DFT results

When a thin film exposing the (101) face of lanthanum oxybromide (LaOBr) (thickness of about 14 Å, with substitution of the outermost La by Bi) is calculated with HSE06, the theoretical band gap is 3.47 eV.
We ran LDA on Li4ZnN2(11-20) (R-3m) (7.2 Å slab) and found that its electron affinity χ is 2.67 eV.
When Ge_{N} in cadmium cyanamide (CdCN2) (R-3m) (doped with 12.5% germanium) is calculated with r2SCAN, the lattice parameter along the a axis is 3.776 Å, the lattice constant c is 14.90 Å, the average distance from the impurity site to its closest neighbour is 1.836 Å and the volume change per atom is 16.06 %.
When Hg3ZnTe4 (Pc) is calculated with LDA, the volume is 31.1 Å3/atom.
When Si_{Ga} in Hf4GaC2Se (P-6m2) (1/4 substitution) is calculated with PBEsol, the DOS within ~0.4 eV of EF is 0.246 states/eV per atom.
We ran r2SCAN on CoIn6Bi2(10-10) (P-62m) (6.9 Å slab) and found that its work function Φ is 4.27 eV.
We ran optPBE-vdW on the (001) surface plane of rubidium permanganate (RbMnO4) (Pnma) (3.8 Å slab) (remark: doubtful: it includes the strain energy of another functional's geometry) and found that its specific surface energy is 0.23 J/m2.
We ran HSE06 on Hf2CN4(10-11) (P-3m1) (5.7 Å slab) and found that its ionisation energy is 6.28 eV.
When wurtzite cadmium oxide(11-20) (P63mc) (14.5 Å slab) is calculated with LDA, the specific surface energy is 1.03 J/m2. Experimentally, CdO (Fm-3m) has a mean surface energy of 0.5 J/m² (rough surface enthalpy from heat of dissolution of powder, heat of solution calorimetry).
When the (001) surface of Zr2BN (Cmcm) (9.5 Å film) is calculated with r2SCAN, the average nearest-neighbor distance ⟨dNN⟩ is 2.088 Å, the distance between the top and bottom atomic planes of the slab is 8.153 Å and the smallest interatomic separation is 1.753 Å.
When Y2Pt4InGa (P-3m1) is calculated with PBEsol, the bulk modulus B0 is 142 GPa.
When Sr4Sb2N(100) (I4/mmm) (5.0 Å slab) is calculated with r2SCAN (remark: doubtful), the DOS within ~0.2 eV of EF is 0.952 states/eV per atom.
We ran BLYP on TaTiSi2(11-20) (R-3m) (7.1 Å slab) and found that its work function Φ is 3.97 eV.
We ran PBEsol on CrMo2CN2(11-20) (P-6m2) (5.6 Å slab) and found that its work function Φ is 4.56 eV.
When a neutral Zn vacancy (next to 1 Co, 2 Mg and 9 Zn) in MgCoZn11 (P-1) (26-atom cell) is calculated with HSE06, the DOS within ~0.4 eV of EF is 0.252 states/eV per atom.
When Sn_{Sb} (4-fold site) in Y2Ni4GeSb3 (P-4m2) (1/12 substitution) is calculated with r2SCAN+SOC, the DOS within ~0.4 eV of EF is 0.461 states/eV per atom.